Simulation summary

## Pd5AuBi4 (Immm), at 6 GPa
PBEsol results
DOS within ~0.2 eV of E_F: 0.427 states/eV per atom

## lead magnesium tin sulfide PbMgSn2S4 (Cmmm)
PBEsol results
lowest zone-center optical phonon frequency (negative if imaginary): 47.32 cm-1